formula  system  theory  maximum atomic displacement in the slab as the SiF2 clears the surface [Å]
clean Si(100)-p(2×2) buckled-dimer surface after addition of 5.1 HF per nm²  recoil ejection of SiF2 from the surface, kick along the outward normal to the group SiF2 as a whole, which has 2 Si-Si bonds to the surface and whose Si lies 1.37 Å below the highest atom, 1.18 nm² cell at 0 K, one trajectory after a recoil of 5.607 eV  r2SCAN molecular dynamics  1.01